Calculated properties

- monoclinic Ba2YWO6 (C2/m, No. 12): r2SCAN+U and HSE06 total (electronic + ionic) dielectric constant 29.7
- orthorhombic La2SiO4Se (Pbcm, No. 57): r2SCAN total (electronic + ionic) dielectric constant 25.4